crystal, symmetry, case, method, remark, result
In4Ga3As6Sb, R3m, "neutral Sb-on-In antisite (site 4 of 4), 42-atom cell", r2SCAN, doubtful, total spin magnetic moment of the cell 0.250 Bohr magnetons; maximum local spin moment 0.058 Bohr magnetons
Pt1 Ru4 Sc5, P4/mmm, -, PBEsol, -, density of electronic states g(E) within roughly 0.2 eV on either side of the Fermi level 0.644 states/eV per atom; shear modulus (VRH average) 62.14 GPa; Hill Young's modulus E_H 164.6 GPa; stiffness matrix element C11 258.8 GPa; stiffness matrix element C12 109.6 GPa; stiffness matrix element C13 103.6 GPa